Simulation summary

ZnY3C (Pm-3m, no. 221) was studied in LDA, where its calculated band gap equals 0.00 eV.
Within PET-OMAD-S (machine-learned potential), SnSi3 (P3m1) (+1.5% biaxial strain in the (0001) plane) is found to have an energy relative to the unstrained cell of 4.759 meV/atom and a mean in-plane stress, positive in tension of 2.155 GPa.
ordered PbGe0.5Sn0.5 (P3m1, no. 156) ((0001) in-plane biaxial strain of -2.4%, no out-of-plane cell relaxation) was studied in r2SCAN, where its mean distance to the nearest neighbour equals 2.756 Å, its shortest distance from Sn to its first shell of neighbours equals 2.778 Å and its longest distance from Sn to its first shell of neighbours equals 2.846 Å.
Li2KInCl6 (R-3, no. 148) was studied in r2SCAN, where its electron effective mass equals 0.93 m_e.
SnGe2Pb5 (R3m, no. 160) was studied in HISS, where its calculated band gap equals 0.00 eV.
Within MS1, TlTeS (P1, no. 1) (+1.5% (001) biaxial strain) is found to have a calculated smallest direct gap of 1.201 eV.
Within PBEsol, Ti4Ta4SiGe3 (Amm2) (on the lattice of Zr4Ta4SiGe3) is found to have a density of states within about 0.4 eV of the Fermi level of 0.675 states/eV per atom.
In3Al2N3As2 (R3m) was studied in PBEsol (remark: without LO-TO splitting), where its highest zone-center phonon equals 643 cm-1.
Within PET-OMat-S (machine-learned potential), Cs2LaBiS4 (P2/m, no. 10) is found to have a formation energy of -1.34 eV/atom.
Within vdW-DF2, GaAlS2 (P-6m2) is found to have an electron effective mass of 0.24 m_e.
Within BKS (force field), SiO2 (I-42d) (+1% uniaxial strain along [110]) (remark: doubtful) is found to have an energy relative to the unstrained cell of 0.430 meV/atom and a uniaxial stress, positive in tension of 0.831 GPa.
Within HSE06, V3Mo5 (P4/mmm) is found to have a density of states within about 0.2 eV of the Fermi level of 0.462 states/eV per atom.
ZnPbF6 (R-3, no. 148) was studied in HSE06, where its calculated band gap equals 4.09 eV.
ordered FrCs0.5K1.5Cl3 (C2/m, no. 12) was studied in PET-MAD-S 1.6+D3(BJ) (machine-learned potential), where its formation energy equals -2.25 eV/atom.
In2TeS4 (C2/m, no. 12) was studied in r2SCAN+D3(BJ)-ATM+SOC, where its hole mass (harmonic mean over directions) equals 0.768 m_e.
Within HSE06, In2GeO (R-3m) (remark: doubtful) is found to have a density of states within about 0.2 eV of the Fermi level of 0.206 states/eV per atom.